[DFT (PBE)] CaAl₂Si₂, (112̄0)-oriented slab, about 8 Å thick, with Y for the outermost Ca: electronic DOS in a window of about ±0.2 eV centered on the Fermi energy = 0.471 states/eV per atom